First-principles data

We ran r²SCAN on r²SCAN+rVV10 geometries on intact adsorbed SiH3(NiPr2) on a-SiO2 functionalized with OH at 4.1 groups/nm² (adsorbate coverage of 0.69 per nm²) (remark: one small patch, and a learned potential made the glass; the surface is metastable, as it has a lower form; at best metastable, as a reacted form is lower) and found that its ΔE_vac relative to the adsorbate-free surface is -0.58 eV.